## adsorbed CH3CCH2 on Al-terminated RuAl(100)
RPBE//rev-vdW-DF2 results
remark: the same calculation in rev-vdW-DF2 missed its lab check
formation energy relative to CH4(g) and H2(g): 3.32 eV